First-principles data

Within DFT-r2SCAN, AlGa2InN3P (Pm) (-3% biaxial strain parallel to (001)) is found to have a unit-cell edge length a of 5.459 Å, a cell length b of 3.326 Å, a c of 6.030 Å, a ρ of 5.373 g cm⁻³, an average nearest-neighbor distance of 1.993 Å and a minimum distance from In to its nearest neighbors of 2.097 Å.
LaNi3Pb2 (P6/mmm) (at a pressure of 4.5 GPa) was studied in DFT-PBE, where its unit-cell edge length a equals 5.740 Å, its c equals 4.073 Å, its ρ equals 10.42 g cm⁻³, its average nearest-neighbor distance equals 2.740 Å, its minimum distance from Pb to its nearest neighbors equals 2.625 Å and its longest Pb bond length in the first coordination shell equals 2.625 Å.
Within PBE+D3(BJ), ordered HfS0.25Se1.5Te0.25 (Pm) (+1.2% biaxial strain parallel to (001)) is found to have a unit-cell edge length a of 6.503 Å, a cell length b of 3.760 Å, a c of 12.26 Å, a ρ of 7.464 g cm⁻³, an average nearest-neighbor distance of 2.654 Å and a minimum distance from S to its nearest neighbors of 2.547 Å.
ordered In0.5Ga0.5Te (I222) (+2% biaxial strain parallel to (010)) was studied in DFT-PBE, where its unit-cell edge length a equals 7.146 Å, its cell length b equals 8.258 Å, its c equals 8.660 Å, its ρ equals 5.716 g cm⁻³, its average nearest-neighbor distance equals 2.921 Å and its minimum distance from Ga to its nearest neighbors equals 2.697 Å.
Within DFT-PBEsol, BaNbO6SrTi (P4mm) (-1.2% biaxial strain parallel to (001)) is found to have a unit-cell edge length a of 3.953 Å, a c of 8.047 Å, a ρ of 6.097 g cm⁻³, an average nearest-neighbor distance of 2.134 Å, a minimum distance from O to its nearest neighbors of 1.964 Å and a longest O bond length in the first coordination shell of 2.048 Å.
Within DFT-PBEsol, ordered MgS0.5Se0.5 (P4/mmm) (uniaxially strained by +0.75% along [110]) is found to have a unit-cell edge length a of 3.773 Å, a c of 5.307 Å, a ρ of 3.509 g cm⁻³, an average nearest-neighbor distance of 2.653 Å, a minimum distance from Se to its nearest neighbors of 2.653 Å and a longest Se bond length in the first coordination shell of 2.680 Å.
Within DFT-PBE, InGa3N4 (Pm) (+2% uniaxial strain along [010]) is found to have a unit-cell edge length a of 5.366 Å, a cell length b of 3.367 Å, a c of 5.717 Å, a ρ of 6.110 g cm⁻³, an average nearest-neighbor distance of 1.988 Å and a minimum distance from Ga to its nearest neighbors of 1.928 Å.
Within DFT-PBEsol, MgCd2SeTe2 (Cm) (+1.5% uniaxial strain along [010]) is found to have a unit-cell edge length a of 14.81 Å, a cell length b of 4.554 Å, a c of 6.241 Å, a ρ of 5.072 g cm⁻³, an average nearest-neighbor distance of 2.672 Å and a minimum distance from Mg to its nearest neighbors of 2.563 Å.
Within DFT-PBE, O6Si2Ti (C2) (+0.75% biaxial strain parallel to (001)) is found to have a unit-cell edge length a of 9.544 Å, a cell length b of 5.090 Å, a c of 5.751 Å, a ρ of 2.378 g cm⁻³, an average nearest-neighbor distance of 1.653 Å and a minimum distance from Ti to its nearest neighbors of 1.814 Å.
ordered Cd0.5Hg0.25Zn0.25Se (Cm) was studied in DFT-PBE, where its unit-cell edge length a equals 14.29 Å, its cell length b equals 4.300 Å, its c equals 7.474 Å, its ρ equals 5.920 g cm⁻³, its average nearest-neighbor distance equals 2.585 Å and its conventional unit cell angle β equals 99.80 °.
Within DFT-PBEsol, ordered Zr0.25Ti0.75Si2 (C222) is found to have a unit-cell edge length a of 4.841 Å, a cell length b of 8.626 Å, a c of 8.308 Å, a ρ of 4.399 g cm⁻³ and an average nearest-neighbor distance of 2.557 Å.
ε-FeSi (P213) was studied in DFT-PBEsol, where its unit-cell edge length a equals 4.406 Å, its ρ equals 6.518 g cm⁻³ and its average nearest-neighbor distance equals 2.260 Å. As measured, it has a = 4.489 Å (cubic) and a density of 6.1 g/cm³.
Ba3S6W (Fm-3m) was studied in DFT-PBE, where its unit-cell edge length a equals 10.54 Å, its ρ equals 4.468 g cm⁻³ and its average nearest-neighbor distance equals 2.699 Å.
A sheet of W3S4Se2 was studied in DFT-PBE, where its unit-cell edge length a equals 3.229 Å, its cell length b equals 16.76 Å, its average nearest-neighbor distance equals 2.446 Å and its thickness between the outermost atoms equals 3.315 Å.
ordered In0.5Ga0.5Se0.5Te0.5 (Cm) was studied in DFT-PBEsol, where its unit-cell edge length a equals 17.79 Å, its cell length b equals 4.153 Å, its c equals 8.225 Å, its ρ equals 6.594 g cm⁻³, its average nearest-neighbor distance equals 2.813 Å and its conventional unit cell angle β equals 103.4 °.
Within DFT-PBEsol, GeMgN4Si2 (I-4) (at a pressure of 8 GPa) is found to have a unit-cell edge length a of 4.847 Å, a c of 7.352 Å, a ρ of 4.021 g cm⁻³, an average nearest-neighbor distance of 1.848 Å, a minimum distance from Mg to its nearest neighbors of 2.140 Å and a longest Mg bond length in the first coordination shell of 2.140 Å.